First-principles data

orpiment (As2S3), As_i by r2SCAN+rVV10 with HSE06 band edges (remark: further charges may be stable; From another starting structure this defect rearranged the whole cell, so a lower form exists, its energies are upper limits, and its levels may be wrong) -> number of unpaired electrons (q = +3) 0.00, number of unpaired electrons (q = +2) 1, number of unpaired electrons (q = +1) 0.00
stannite Cu2MnSnSe4 (I-42m), neutral V_Se, Se-rich by r²SCAN -> formation energy E_f 2.1 eV
Ti0.633Hf0.367S3 (P2_1/m), random mixed crystal by HSE06 -> theoretical bandgap 1.4 eV
antiperovskite Mn4N, copper dissolved at low concentration by r²SCAN (remark: it replaces Mn; with a chemical potential of -0.04 eV for the replaced atom) -> ΔH_sol (elemental solute reference) -0.22 eV
Sr3InCrO6 (R-3c), neutral V_Sr, Sr-rich by r2SCAN+U -> ΔM_tot 0.0 μ_B
SrSi2O5 (Cmce), neutral V_Sr, Sr-rich by r²SCAN -> formation energy E_f 9.3 eV
Ni(OH)F (R3m) by r2SCAN+U+rVV10 -> magnetic moment per atom 0.0 μB per atom
KAuSe (Cmcm), Se vacancy, in the growth that favours it most by r2SCAN+rVV10 with HSE06 band edges (remark: further charges may be stable) -> E_form (EF at midgap) 1.66 eV
Y4Ti3GeO14 (R-3m), V_Ti, in the growth that favours it most by r2SCAN with HSE06 band edges -> formation energy E_f of the defect with charge +3 for a Fermi level at the top of the valence band 1.83 eV, formation energy E_f of the defect with charge +1 for a Fermi level at the top of the valence band 4.44 eV, formation energy E_f of the defect with charge 0 for a Fermi level at the top of the valence band 6.12 eV, formation energy E_f of the defect with charge -1 for a Fermi level at the top of the valence band 7.88 eV, formation energy E_f of the defect with charge -2 for a Fermi level at the top of the valence band 9.97 eV, formation energy E_f of the defect with charge -4 for a Fermi level at the top of the valence band 13.04 eV
Zr6PtSb2 (P-62m), (11-20)-oriented surface, terminated by Zr over 2 Zr by r²SCAN -> work function 3.8 eV
Cd3GeCl8 (R-3m) by r2SCAN+rVV10 -> distance to the convex hull 27 meV atom⁻¹, E_coh 2.83 eV atom⁻¹, ρ_calc 3.85 g/cc
Si3N4, migration of the Al interstitial, β-phase, 3+ charge state by r²SCAN (remark: this method missed its lab check) -> migration barrier along [0 0 1] 0.24 eV
CdZnSe2 (P3m1), Cr_Zn by r2SCAN+rVV10 with HSE06 band edges -> number of unpaired electrons (q = +1) 3, number of unpaired electrons (q = 0) 4
SrRu2Zn2B (P4/mmm), (001)-oriented surface, terminated by a half-occupied layer of Sr over Zn by r²SCAN -> vertical relaxation of surface strontium (negative towards the centre of the slab) -0.25 Å
BaZn2Si2O7 (Cmcm), K on Ba's site, in the growth that favours it most by r2SCAN with HSE06 band edges (remark: further charges may be stable) -> formation energy E_f of the defect with charge 0 for a Fermi level at the top of the valence band 1.64 eV, formation energy E_f of the defect with charge -1 for a Fermi level at the top of the valence band 2.84 eV
BaSrNb4O12 (P4/mmm), (001) surface, ending in half a plane of BaO2 over Nb2O4, from the bulk band edges by HSE06 -> electron affinity χ 3.5 eV
LaPd2Al2 (P4/nmm), (001) surface, ending in Al over 2 Pd by r²SCAN -> work function 4.3 eV
InGaZnO4 (P2/m), Al on Zn's site next to a vacancy of In, an ordered alloy by HSE06 (remark: Al_Zn–v_In can rearrange into a lower defect) -> net magnetic moment of the defect with charge -1 1 μ_B, net magnetic moment of the defect with charge -2 0 μ_B
La2O2Te (I4/mmm) by r²SCAN -> shortest La–O bond length 2.39 Å, shortest La–Te bond length 3.59 Å
wurtzite AlN (P63mc), C on N's site next to Zn on Al's site by HSE06 (remark: C_N–Zn_Al(+4) can rearrange into a lower defect; C_N–Zn_Al(+4) may not be converged; C_N–Zn_Al(+3) has rearranged away from the named sites) -> transition level (4+/3+) above Ev 0.85 eV, transition level (4+/3+) below Ec 4.75 eV
Cs3AsS4 (Pnma), V_Cs, site 4c at 0.16 0.25 0.09, in the growth that favours it most by r2SCAN+rVV10 with HSE06 band edges (remark: further charges may be stable) -> formation energy E_f of the defect with charge 0 for a Fermi level at the top of the valence band 0.99 eV, formation energy E_f of the defect with charge -1 for a Fermi level at the top of the valence band 2.08 eV
ScPSe2S2 (P-1) by r2SCAN+rVV10 -> E_exfol 14.6 meV Å⁻², exfoliation energy E_exf 51 meV atom⁻¹, monolayer ionization energy 6.35 eV, electron affinity of an isolated layer 4.55 eV
Cu6Sn5 (C2/c), dilute Mn solute by r²SCAN (remark: it replaces Cu; with a chemical potential of 0.0 eV for the replaced atom) -> ΔH_sol (elemental solute reference) -0.06 eV
LiNO3·3H2O (Cmcm), (001) surface, ending in half a plane of Li over O by r2SCAN+rVV10 -> energy of occupied surface states above the valence band maximum 0.27 eV, direction-averaged surface stress (tensile positive) 0.0 N/m
BiSbS3 (Pnma), V_Bi, in the growth that favours it most by r2SCAN+rVV10 with HSE06 band edges -> E_form (EF at midgap) 0.97 eV
HgCd3Te4 (I-42m), (001)-oriented surface, terminated by a half-occupied layer of Cd over 2 Te, from the bulk band edges by r2SCAN+rVV10 -> VBM depth below vacuum 5.2 eV
BaPtCd2 (Cmcm), (010) surface, ending in Ba over 2 Cd by r²SCAN -> vertical relaxation of surface barium (negative towards the centre of the slab) -0.08 Å
Cu2Al2Te3S (C2), (110) surface, ending in Te over Al, from the bulk band edges by HSE06 -> electron affinity χ 3.7 eV
C12H10Li2N4O10 (P21/m) by r2SCAN+rVV10 -> theoretical monolayer band gap 2.86 eV, theoretical minimum direct band gap of the monolayer 2.86 eV
Cu2BeSiSe4 (I-42m), Ni on Cu's site by r2SCAN with HSE06 band edges (remark: further charges may be stable) -> acceptor level (0/-) above Ev 1.47 eV, acceptor level (0/-) below Ec 0.23 eV
Tl3Cu3Ta2S8 (C2), V_S, site 4c at 0.17 1.0 0.93 by r2SCAN+rVV10 with HSE06 band edges (remark: further charges may be stable) -> double acceptor level (-/2-) above Ev 2.44 eV, double acceptor level (-/2-) below Ec 0.18 eV
Ti4O5 (I4/m), (101)-oriented surface, terminated by O over Ti by r²SCAN -> surface energy 1.5 J m⁻²